DFT results

Task: estimate the r2SCAN+rVV10 result for a CaS (100)/Ga2Se3 (010) stack.
Answer: W_sep 0.581 J/m2, shortest interfacial contact distance 2.39 Å and interfacial dipole energy -1.49 eV

Q: What does r2SCAN+rVV10 give for I41/a CaWO4(001) on P63mc CdSe(11-20)?
A: The W_sep is 0.519 J/m2, the shortest interfacial contact distance is 2.39 Å and the interfacial dipole energy is -0.366 eV.

Q: What does r2SCAN+rVV10 give for a TiC (100)/ZrTe2 (0001) stack?
A: The W_sep is 0.456 J/m2, the shortest interfacial contact distance is 3.13 Å and the ΔΦ (TiC relative to ZrTe2) is -0.429 eV.

Task: estimate the r2SCAN+rVV10 result for a BaNbO3 (100)/ScF3 (100) stack (remark: this method failed a lab check: work of separation).
Answer: W_sep 0.674 J/m2

Q: What does r2SCAN+rVV10 give for a ZnSe (110)/CdCN2 (11-20) stack?
A: The W_sep is 0.847 J/m2, the shortest interfacial contact distance is 2.03 Å and the interfacial dipole energy is 1.14 eV.

Q: What does r2SCAN+rVV10 give for a PbS (110)/InP (110) stack, lattice match 2?
A: The W_sep is 1.04 J/m2, the shortest interfacial contact distance is 2.57 Å and the interfacial dipole energy is -0.753 eV.

Q: What does r2SCAN+rVV10 give for a CsF (100)/KTbS2 (10-14) stack?
A: The W_sep is 0.646 J/m2, the shortest interfacial contact distance is 2.28 Å and the interfacial dipole energy is -3.02 eV.

Q: What does r2SCAN+rVV10 give for Fd-3m Si(100) on P42/nmc HfO2(001)?
A: The W_sep is 1.36 J/m2, the shortest interfacial contact distance is 1.71 Å and the interfacial dipole energy is 0.497 eV.